Task: estimate the HSE06-D3(BJ)//r2SCAN+rVV10 result for the reaction Zr(NH3)* + 4 F* → Zr vacancy + ZrF4(NH3)(g) at a top Zr atom (originally bonded to 6 F; already out on the surface, 6.4 Å from its lattice site) on F-covered monoclinic ZrO₂(-111), 18.0 F atoms/nm² (1.33 nm² cell of a rebuilt version of the surface) (remark: not checked against measurements; includes a rearrangement of the surface; the surface has many rebuilt forms, and lower ones may exist; the surface is metastable, as it has a lower form).
Answer: E_des of the etch product 2.74 eV

Task: estimate the rev-vdW-DF2//r2SCAN+rVV10 result for the reaction In(tfac)* + 2 F* → In vacancy + InF2(tfac)(g) (tfac = trifluoroacetylacetonate) at a top In atom (originally bonded to 3 O and 3 F) on fluorinated In₂O₃(111) surface of the bixbyite phase at a F coverage of 3.4 nm⁻² (surface area of 1.78 nm² per cell) (remark: not checked against measurements; a state may be metastable).
Answer: E_des of the etch product 4.90 eV